monoclinic Mg3SnPb2As3Sb3 (Cm), in the Cd3SnPb2As3Sb3 lattice
functional: r²SCAN
shear modulus (Hill average): 16.81 GPa
Young's modulus (Hill average): 43.55 GPa
Poisson's ratio (Hill average): 0.295
longitudinal speed of sound in a polycrystal: 3.373 km/s
transverse speed of sound in a polycrystal: 1.818 km/s
elastic Debye temperature: 189.3 K